Calculated properties

Formula & Symmetry & System & Functional & Result \\
\hline
tetragonal Cu2LaSn2 & P4/nmm & uniaxial strain ε = +3% along [001] & r2SCAN meta-GGA & mean transverse strain ε_trans -0.994 % \\
monoclinic Al6Cu2Mn3Ni & P2/m & pressure: 1.5 GPa & DFT (PBE) & magnetic moment per atom 0.51 μB/atom \\